{"compound": "Zn2NCl", "space_group": "I-42d, tetragonal", "method": "r²SCAN", "formation energy [eV per atom]": -0.63}
{"compound": "BaAlSn", "space_group": "P-6m2", "method": "r²SCAN+rVV10", "formation energy [eV per atom]": -0.58}
{"compound": "InKCl4", "space_group": "I4_1/a, tetragonal", "method": "r²SCAN", "formation energy [eV per atom]": -1.70}
{"compound": "PtPdLi2", "space_group": "Pnnm, orthorhombic", "method": "r²SCAN+rVV10", "formation energy [eV per atom]": -0.49}
{"compound": "RbOH", "space_group": "Cmc21", "experiment": "RbOH (orthorhombic): formation enthalpy = -413 kJ/mol, or -1.43 eV/atom (298 K)", "method": "r²SCAN", "formation energy [eV per atom]": -1.41}
{"compound": "NbBa2SbO6", "space_group": "R3, rhombohedral", "method": "PBE", "formation energy [eV per atom]": -2.46}
{"compound": "BaGeAs2", "space_group": "I-42d, tetragonal", "method": "r²SCAN+rVV10", "formation energy [eV per atom]": -0.72}
{"compound": "Th3P4-type Th3As4", "method": "r²SCAN", "formation energy [eV per atom]": -1.56}
{"compound": "ScGa2O3(OH)3", "space_group": "Cm", "method": "r²SCAN+rVV10", "formation energy [eV per atom]": -2.08}
{"compound": "Na3VO4 (trisodium orthovanadate)", "space_group": "C2, monoclinic", "experiment": "Na3VO4 (phase not stated): formation enthalpy = -1756 kJ/mol (298 K)", "method": "r²SCAN", "formation energy [eV per atom]": -2.30}
{"compound": "ThGeSe", "space_group": "I4/mmm", "method": "r²SCAN", "formation energy [eV per atom]": -1.45}
{"compound": "Al2RuCo", "space_group": "Fm-3m, cubic", "method": "r²SCAN", "formation energy [eV per atom]": -0.64}